{"formula": "a-InGaZnO4 (cooling rate 3 K/ps)", "case": "O atom (bonded to 1 In and 2 Ga; to 2 In and 2 Ga without the defect; 3.31 Å from the defect) at an O vacancy (charge +2; the missing O was bonded to 3 Ga; nearest metals Ga at 1.6 Å, Ga at 2.1 Å, Ga at 2.7 Å, Ga at 2.7 Å and In at 3.2 Å)", "xc": "r²SCAN", "remark": "such values missed their lab check; a learned potential made the glass; includes a lasting rearrangement of the glass", "¹⁷O C_Q [MHz]": 3.42, "asymmetry parameter η of the electric field gradient tensor": 0.39}
{"formula": "a-InGaO (In:Ga = 2:1)", "case": "O atom (of a hydroxyl; neighbours Ga at 1.93 Å (which has 6 O), In at 2.08 Å (5 O); H at 1.011 Å; 1.01 Å from the defect) at an O vacancy holding two H (charge +2; as one H on metal and a hydroxyl; the missing O was bonded to 2 In and 2 Ga; nearest metals Ga at 1.8 Å, Ga at 1.9 Å, In at 2.7 Å, In at 3.2 Å and Ga at 3.5 Å)", "xc": "LAK on r²SCAN geometries", "remark": "such values missed their lab check; a learned potential made the glass; includes a lasting rearrangement of the glass", "¹⁷O C_Q [MHz]": 5.70, "asymmetry parameter η of the electric field gradient tensor": 0.38}
{"formula": "amorphous 2:3:1 indium-gallium-zinc oxide", "case": "O atom (bonded to 1 In and 2 Ga; 2.59 Å from the defect) at interstitial H (charge -1; as H on metal; nearest metals In at 1.7 Å, In at 3.0 Å, Ga at 3.1 Å, Ga at 3.3 Å and Ga at 3.6 Å)", "xc": "r²SCAN", "remark": "such values missed their lab check; a learned potential made the glass; usually not the lowest form at this charge", "¹⁷O C_Q [MHz]": 5.78, "asymmetry parameter η of the electric field gradient tensor": 0.45}
{"formula": "amorphous In-Ga oxide (In:Ga = 1:5)", "case": "O atom (bonded to 2 In and 1 Ga at 1.88 to 2.09 Å), defect-free, quenched sample 7", "xc": "LAK on r²SCAN geometries", "remark": "such values missed their lab check; a learned potential made the glass", "¹⁷O C_Q [MHz]": 5.43}
{"formula": "a-GaZnO (Ga:Zn = 5:1)", "case": "O atom (bonded to 3 Ga and 1 Zn; to 2 Ga and 1 Zn without the defect; 3.60 Å from the defect) at interstitial H (charge -1; as a hydroxyl; nearest metals Ga at 2.2 Å, Zn at 2.5 Å, Ga at 2.5 Å, Ga at 2.7 Å and Ga at 3.1 Å)", "xc": "LAK on r²SCAN geometries", "remark": "such values missed their lab check; a learned potential made the glass; metals trap two of the electrons; includes a lasting rearrangement of the glass; the sign means little, as η is near 1", "¹⁷O C_Q [MHz]": 1.76}
{"formula": "a-InZnO (In:Zn = 2:1)", "case": "O atom (bonded to 4 In and 1 Zn at 2.08 to 2.42 Å), quenched structure 5, no defects", "xc": "r²SCAN with semicore states", "remark": "such values missed their lab check; a learned potential made the glass", "¹⁷O C_Q [MHz]": 2.53}
{"formula": "amorphous 2:1:3 indium-gallium-zinc oxide", "case": "O atom (bonded to 1 In, 1 Ga and 1 Zn; 2.87 Å from the defect) at an O vacancy (charge 0; the missing O was bonded to 2 In, 1 Ga and 1 Zn; nearest metals In at 2.3 Å, In at 2.4 Å, Zn at 2.5 Å, Ga at 3.0 Å and Zn at 3.2 Å)", "xc": "HSE06 on r²SCAN geometries", "remark": "such values missed their lab check; a learned potential made the glass", "¹⁷O C_Q [MHz]": 5.41}
{"formula": "amorphous 1:2:1 indium-gallium-zinc oxide", "case": "O atom (bonded to 2 Ga and 1 Zn at 1.88 to 2.03 Å), quenched structure 5, no defects", "xc": "LAK on r²SCAN geometries", "remark": "such values missed their lab check; a learned potential made the glass", "¹⁷O C_Q [MHz]": 3.70}
{"formula": "amorphous In-Ga-Zn oxide (In:Ga:Zn = 3:2:1)", "case": "O atom (bonded to 2 In and 2 Ga; 3.63 Å from the defect) at interstitial H (charge -1; as a hydroxyl; nearest metals Ga at 2.4 Å, Ga at 2.5 Å, Zn at 2.5 Å, In at 2.7 Å and In at 2.7 Å)", "xc": "r²SCAN", "remark": "such values missed their lab check; a learned potential made the glass; it may ionize in a larger cell; metals trap two of the electrons, and in HSE06 such forms are almost never as stable as charge +1", "¹⁷O C_Q [MHz]": -2.30, "asymmetry parameter η of the electric field gradient tensor": 0.29}
{"formula": "amorphous In-Ga-Zn oxide (In:Ga:Zn = 3:1:1)", "case": "O atom (bonded to 1 In, 1 Ga and 2 Zn; to 2 In, 1 Ga and 2 Zn without the defect; 2.71 Å from the defect) at interstitial H (charge -1; as a hydroxyl; nearest metals Ga at 2.4 Å, Zn at 2.5 Å, In at 2.6 Å, In at 2.8 Å and In at 2.9 Å)", "xc": "r²SCAN", "remark": "such values missed their lab check; a learned potential made the glass; it may ionize in a larger cell; metals trap two of the electrons, and in HSE06 such forms are almost never as stable as charge +1; includes a lasting rearrangement of the glass", "¹⁷O C_Q [MHz]": 2.38, "asymmetry parameter η of the electric field gradient tensor": 0.78}
{"formula": "a-InZnO (In:Zn = 1:1)", "case": "O atom (bonded to 1 In and 2 Zn at 1.89 to 2.11 Å), quenched structure 7, no defects", "xc": "LAK on r²SCAN geometries", "remark": "such values missed their lab check; a learned potential made the glass", "¹⁷O C_Q [MHz]": -4.23}
{"formula": "a-Ga2O3", "case": "O atom (bonded to 3 Ga; 3.44 Å from the defect) at an O vacancy (charge +2; the missing O was bonded to 3 Ga; nearest metals Ga at 1.6 Å, Ga at 2.5 Å, Ga at 2.7 Å, Ga at 3.2 Å and Ga at 3.3 Å)", "xc": "LAK on r²SCAN geometries", "remark": "such values missed their lab check; a learned potential made the glass", "¹⁷O C_Q [MHz]": 6.63}
{"formula": "amorphous In-Ga oxide (In:Ga = 1:2)", "case": "O atom (bonded to 3 In and 1 Ga; 3.47 Å from the defect) at an O vacancy (charge 0; the missing O was bonded to 1 In and 2 Ga; nearest metals Ga at 1.2 Å, In at 2.2 Å, Ga at 2.6 Å, Ga at 2.8 Å and Ga at 3.5 Å)", "xc": "r²SCAN", "remark": "such values missed their lab check; a learned potential made the glass", "¹⁷O C_Q [MHz]": 2.14, "asymmetry parameter η of the electric field gradient tensor": 0.62}
{"formula": "a-GaZnO (Ga:Zn = 2:1)", "case": "O atom (bonded to 2 Ga and 1 Zn at 1.80 to 1.92 Å), quenched structure 5, no defects", "xc": "LAK on r²SCAN geometries", "remark": "such values missed their lab check; a learned potential made the glass", "¹⁷O C_Q [MHz]": 4.12}
{"formula": "amorphous 1:1:2 indium-gallium-zinc oxide", "case": "O atom (bonded to 1 In, 1 Ga and 2 Zn; 3.15 Å from the defect) at interstitial H (charge -1; as H on metal; nearest metals Zn at 1.8 Å, Zn at 1.8 Å, Zn at 2.5 Å, Zn at 2.7 Å and In at 3.0 Å)", "xc": "LAK on r²SCAN geometries", "remark": "such values missed their lab check; a learned potential made the glass; usually not the lowest form at this charge", "¹⁷O C_Q [MHz]": 1.55}
{"formula": "a-GaZnO (Ga:Zn = 1:5)", "case": "O atom (bonded to 4 Zn; 3.55 Å from the defect) at an O vacancy holding two H (charge 0; as two H on metals; the missing O was bonded to 1 Ga and 3 Zn; nearest metals Ga at 1.6 Å, Zn at 2.1 Å, Zn at 2.2 Å, Zn at 3.0 Å and Zn at 3.5 Å)", "xc": "r²SCAN", "remark": "such values missed their lab check; a learned potential made the glass; includes a lasting rearrangement of the glass", "¹⁷O C_Q [MHz]": 3.48, "asymmetry parameter η of the electric field gradient tensor": 0.55}